Simulation summary

Within r2SCAN, the (111) facet of monoclinic Sr2MgWO6 (strontium magnesium tungsten oxide) (C2/m, no. 12) is found to have a γ_surf of 1.23 J/m^2.
The (111) facet of full-Heusler Na2TlSb was studied in r2SCAN+rVV10, where its γ_surf equals 0.41 J/m^2.
The (211) facet of quadruple perovskite CeCu3Mn4O12 was studied in r2SCAN, where its γ_surf equals 1.44 J/m^2.
The (110) surface of Sc12Co6Te (Im-3) was studied in r2SCAN, where its γ_surf equals 1.24 J/m^2.
Within r2SCAN, the (100) surface of MgPdTe (F-43m) is found to have a γ_surf of 0.67 J/m^2.
Within r2SCAN, the (21-30) surface of WC-type ZrSe (P-6m2) is found to have a γ_surf of 1.57 J/m^2.
The (102) facet of tetragonal TaW7 intermetallic (P4/mmm, no. 123) was studied in r2SCAN, where its γ_surf equals 3.72 J/m^2.
The (100) facet of orthorhombic Cs12PdIr3F28 (cesium palladium iridium fluoride) (Immm, no. 71) was studied in r2SCAN, where its γ_surf equals 0.23 J/m^2.
The (102) facet of orthorhombic Hf3V2Ga6 intermetallic (Pmmn, no. 59) was studied in r2SCAN, where its γ_surf equals 1.76 J/m^2.
Within r2SCAN, the (021) surface of Y2Ni4Ga3 (Cmce) (no spin) is found to have a γ_surf of 1.42 J/m^2.
Within r2SCAN, the (02-21) facet of trigonal Mg7HgZn4O12 (magnesium mercury zinc oxide) (P3m1, no. 156) is found to have a γ_surf of 1.21 J/m^2.
The (11-2) facet of monoclinic Sr2InRuO6 (strontium indium ruthenium oxide) (C2/m, no. 12) was studied in r2SCAN (remark: may be polar), where its γ_surf equals 1.38 J/m^2.
The (001) facet of tetragonal Hf3Mo2N3 (hafnium molybdenum nitride) (I4/mmm, no. 139) was studied in r2SCAN, where its γ_surf equals 1.72 J/m^2.
The (010) surface of FeCo2Sn3 (Pmma) was studied in r2SCAN, where its γ_surf equals 0.90 J/m^2.
The (20-1) surface of CaAg16Cd7Si8S32 (Cm) was studied in r2SCAN, where its γ_surf equals 0.45 J/m^2.
Within r2SCAN, the (130) facet of orthorhombic CuIrO4 (copper iridium oxide) (Cmmm, no. 65) is found to have a γ_surf of 0.91 J/m^2.
The (013) surface of WPt2 (Immm) was studied in RPBE, where its γ_surf equals 2.11 J/m^2.
Within r2SCAN, the (331) facet of cubic VFe2Be intermetallic (Fm-3m, no. 225) is found to have a γ_surf of 2.53 J/m^2.
The (10-10) facet of hexagonal Mg15Si (magnesium silicide) (P-6m2, no. 187) was studied in r2SCAN, where its γ_surf equals 0.67 J/m^2.
Within r2SCAN+rVV10, the (311) facet of monoclinic SbS2 (C2/m, no. 12) is found to have a γ_surf of 0.36 J/m^2.
The (114) facet of orthorhombic Ca3Ni4Ge4 (calcium nickel germanide) (Immm, no. 71) (NSP calculation) was studied in r2SCAN, where its γ_surf equals 1.07 J/m^2.
The (001) facet of tetragonal Si2BAs (I-42d, no. 122) was studied in r2SCAN+rVV10 (remark: may be polar), where its γ_surf equals 1.81 J/m^2.
The (10-1) facet of monoclinic Pb16Tm7ScSb8O48 (C2, no. 5) was studied in r2SCAN, where its γ_surf equals 1.58 J/m^2.
Within r2SCAN, the (11-22) facet of hexagonal U2Al intermetallic (P6/mmm, no. 191) is found to have a γ_surf of 1.51 J/m^2.